crystal  symmetry  lab value  theory  result
Rh$_3$In$_2$S$_2$  R$\bar{3}$m  -  r²SCAN  crystal density 8.01 g/cm^3; signed distance to the hull of all other phases (positive above) -41 meV/atom; electronic DOS g(E$_F$) 0.46 per eV per atom
CaCrO(PO4)  C2/c  -  r2SCAN+U  crystal density 3.76 g/cm^3; signed distance to the hull of all other phases (positive above) 65 meV/atom
ScNbN$_2$  R$\bar{3}$m  -  r²SCAN  crystal density 6.32 g/cm^3; signed distance to the hull of all other phases (positive above) 139 meV/atom; atomisation energy per atom 6.74 eV/atom; electronic DOS g(E$_F$) 0.36 per eV per atom
MgHgO2  R-3m  -  r²SCAN  crystal density 8.00 g/cm^3; signed distance to the hull of all other phases (positive above) -2 meV/atom; atomisation energy per atom 3.65 eV/atom
Y$_2$GeP  Cmcm  -  r²SCAN  crystal density 5.08 g/cm^3; signed distance to the hull of all other phases (positive above) 8 meV/atom; atomisation energy per atom 5.29 eV/atom; electronic DOS g(E$_F$) 0.32 per eV per atom
BaSnO$_3$ (barium metastannate)  R$\bar{3}$  BaSnO3 (Pm-3m): density = 7.24 g/cm³  r²SCAN  crystal density 6.24 g/cm^3; signed distance to the hull of all other phases (positive above) 113 meV/atom; atomisation energy per atom 5.11 eV/atom
LiBSe$_2$  I$\bar{4}$2d  -  r²SCAN  crystal density 4.10 g/cm^3; signed distance to the hull of all other phases (positive above) 9 meV/atom; atomisation energy per atom 3.87 eV/atom
Y$_3$Ni$_6$Ga$_2$  Im$\bar{3}$m  -  r²SCAN  crystal density 7.27 g/cm^3; signed distance to the hull of all other phases (positive above) -12 meV/atom; atomisation energy per atom 4.70 eV/atom; electronic DOS g(E$_F$) 0.64 per eV per atom